Computed values

At the rSCAN level, Ga5P3As2 (C2) ((010) in-plane biaxial strain of -3%, no out-of-plane cell relaxation) shows a hole effective mass mh* harmonically averaged over directions of 0.211 mₑ. According to mTASK, GaCdZnLiSe4 (I-4) (biaxially strained by +2.25% in the (110) plane) has a hole effective mass mh* harmonically averaged over directions of 0.502 mₑ. According to r²SCAN+rVV10, Zn6HgS7 (R3m) has a hole effective mass mh* harmonically averaged over directions of 0.560 mₑ. At the DFT (r2SCAN) level, zircon-type LuVO4 (I41/amd) (-3% biaxial strain in the (001) plane) (remark: doubtful) shows a hole effective mass mh* harmonically averaged over directions of 6.520 mₑ. At the WC level, HgAg2SiSeTe3 (P1) (remark: doubtful) shows a hole effective mass mh* harmonically averaged over directions of 0.436 mₑ. According to mTASK, C20H17N3O3 (P1) (remark: doubtful) has a hole effective mass mh* harmonically averaged over directions of 7.555 mₑ. At the MS1 level, C18H4F4N4Se4 (P-1) shows a hole effective mass mh* harmonically averaged over directions of 2.751 mₑ. According to r²SCAN+rVV10, hexagonal NiSrO3 has a hole effective mass mh* harmonically averaged over directions of 3.578 mₑ. According to GAM, C26H34N4 (P-1) (at 2 GPa) (remark: doubtful) has a hole effective mass mh* harmonically averaged over directions of 1.755 mₑ. At the mBJ level, Pb2Li4S5O (Cm) shows a hole effective mass mh* harmonically averaged over directions of 1.581 mₑ. At the rVV10 level, CdI2-type YbI2 (remark: doubtful: two programs disagree under rVV10) shows a hole effective mass mh* harmonically averaged over directions of 5.350 mₑ. According to DFT (r2SCAN), Bi4Ca4O8IBr3 (Cm) (biaxially strained by -1.5% in the (010) plane) has a hole effective mass mh* harmonically averaged over directions of 1.715 mₑ, an E_strain of 3.205 meV per atom and a mean in-plane stress σ∥ (positive = tensile) of -1.494 GPa. At the DFT (LDA) level, CaSr4S5 (I4/mmm) shows a hole effective mass mh* harmonically averaged over directions of 0.478 mₑ. According to DFT-PBEsol, ZrSrSO6 (P312) (remark: doubtful) has a hole effective mass mh* harmonically averaged over directions of 3.402 mₑ. According to r²SCAN+D3(BJ), Sn4CdMgO6 (Pm) (remark: doubtful: the gap is so narrow that the bands may be inverted) has a hole effective mass mh* harmonically averaged over directions of 1.273 mₑ. At the DFT (r2SCAN) level, AlYBaO4 (Imma) shows a hole effective mass mh* harmonically averaged over directions of 1.262 mₑ. According to DFT-PBEsol, In2Si2O7 (Fd-3m) (+1.8% shear deformation between [001] and [110]) (remark: doubtful) has a hole effective mass mh* harmonically averaged over directions of 1.610 mₑ. According to DFT-PBEsol, TeO2 (C2/c) has a hole effective mass mh* harmonically averaged over directions of 1.015 mₑ. According to SCAN, PbZn2Se2Te (P3m1) has a hole effective mass mh* harmonically averaged over directions of 0.465 mₑ. At the vdW-DF-cx level, Sr2SH2 (P-3m1) shows a hole effective mass mh* harmonically averaged over directions of 0.543 mₑ, an arithmetic mean of the Voigt and Reuss shear moduli of 28.86 GPa, a VRH Young's modulus of 70.75 GPa, an elastic tensor component C11 of 77.54 GPa and an elastic tensor component C12 of 21.82 GPa. At the DFT-PBEsol level, Al7InAs7P (Cm) shows a hole effective mass mh* harmonically averaged over directions of 0.250 mₑ. At the r²SCAN+D4 level, C14H12F4At2N2 (P21/c) (remark: doubtful) shows a hole effective mass mh* harmonically averaged over directions of 4.503 mₑ. According to DFT (r2SCAN), Nb2Na2Se3Te (P3m1) has a hole effective mass mh* harmonically averaged over directions of 0.742 mₑ, an arithmetic mean of the Voigt and Reuss shear moduli of 41.11 GPa, a VRH Young's modulus of 101.4 GPa, an elastic tensor component C11 of 129.7 GPa and an elastic tensor component C12 of 37.64 GPa. According to DFT (r2SCAN), chalcopyrite AlCuSe2 (I-42d) has a hole effective mass mh* harmonically averaged over directions of 0.489 mₑ. At the r²SCAN+D3(BJ)-ATM level, C4H5IN2O (P-1) (biaxially strained by -3% in the (010) plane) shows a hole effective mass mh* harmonically averaged over directions of 3.070 mₑ, an E_strain of 1.938 meV per atom and a mean in-plane stress σ∥ (positive = tensile) of -0.940 GPa. At the mBJ level, TaCa5Sb3O15 (P3m1) shows a hole effective mass mh* harmonically averaged over directions of 2.022 mₑ. At the DFT-PBEsol level, CrKCs2BrCl5 (I4mm) (remark: doubtful) shows a hole effective mass mh* harmonically averaged over directions of 4.983 mₑ. According to DFT-PBEsol, KH2PO3Te (Cm) (remark: doubtful) has a hole effective mass mh* harmonically averaged over directions of 1.632 mₑ. According to MGGAC, NbYO4 (P-4m2) has a hole effective mass mh* harmonically averaged over directions of 1.412 mₑ. At the DFT (r2SCAN) level, Xe (Im-3m) (+3.6% shear deformation between [001] and [110]) (remark: doubtful) shows a hole effective mass mh* harmonically averaged over directions of 2.067 mₑ. According to DFT (r2SCAN), In3YLa2S6 (C2/m) has a hole effective mass mh* harmonically averaged over directions of 0.363 mₑ. According to GFN1-xTB (tight binding), BN (P-6m2) (+2% [1-100] uniaxial strain) (remark: doubtful) has a hole effective mass mh* harmonically averaged over directions of 1.877 mₑ.